Hf2Cr2C3 (hafnium chromium carbide) [C2/m, monoclinic]
functional: DFT-r2SCAN
incompressibility: 194 GPa

TiVO3 [R3c]
functional: DFT-r2SCAN
incompressibility: 213 GPa

HfGe2 [Cmcm]
functional: r2SCAN+rVV10
incompressibility: 125 GPa

GdBi [Fm-3m]
functional: DFT-r2SCAN
incompressibility: 56 GPa